DFT results

V_O defect in amorphous In-Ga oxide, In/Ga = 1/5, 180-atom sample no. 6; HSE06 (relaxed in HSE06) + transition-state theory with r2SCAN prefactors (remark: a learned potential made the glass; not checked against measurements; corrected for the glass's own relaxation); log10 D0 (cm²/s), q = +2, 100–400 °C -0.7
H_i in a-In-Zn-O (In:Zn = 1:2), 156-atom sample no. 6; HSE06 + transition-state theory with r2SCAN prefactors (remark: a learned potential made the glass; the activation energy is too high, to judge by measurements); log10 D0 (cm²/s), q = +1, 100–400 °C -0.5
hydrogen interstitial in a-InGaZnO4, 168-atom sample no. 4; r2SCAN + transition-state theory (remark: a learned potential made the glass; the activation energy is too high, to judge by measurements); log10 D0 (cm²/s), q = +1, 100–400 °C -0.1
H_i in a-In-Ga-O (In:Ga = 1:1), 180-atom sample no. 8; r2SCAN + transition-state theory (remark: a learned potential made the glass; the activation energy is too high, to judge by measurements); log10 D0 (cm²/s), q = +1, 100–400 °C -1.2
H interstitial in 5:1:3 (In:Ga:Zn) amorphous In-Ga-Zn oxide, 168-atom sample no. 5; DD-PBE0 + transition-state theory with r2SCAN prefactors (remark: a learned potential made the glass; the activation energy is too high, to judge by measurements); log10 D0 (cm²/s), q = +1, 100–400 °C 0.0